DFT results

* zinc-blende GaAs (F-43m), Ga on As's site next to a vacancy of As, charge 0, spin 1/2, about C1 symmetry, nucleus: As with 4 Ga at 2.45 to 2.47 Å, 4.21 Å from the atom with the most spin: HSE06 (remark: the sign means little, as η is near 1) quadrupole coupling eQVzz/h of ⁷⁵As 14.5 MHz, field-gradient asymmetry η 0.92